Calculated properties

Compound	Symmetry	Theory	Result
AgZn$_4$Ga	F$\bar{4}$3m, No. 216	r2SCAN	energy of formation 0.07 eV/atom
KTlGeS3	C2/m	HSE06	calculated band gap 2.44 eV
Ce2US5	Pnma	r2SCAN	energy above hull 0.0 meV/atom; cohesive energy 5.76 eV/atom; density 6.10 g/cm³; formation energy with spin-orbit coupling -2.248 eV/atom
LaBiO4	P21/c	r2SCAN	electrons per atom (filled shells, Bi 6p) 1.1; band centre from the valence band top (filled shells, Bi 6p) -3.64 eV; electrons per atom (filled shells, O 2p) 4.9; band centre from the valence band top (filled shells, O 2p) -1.55 eV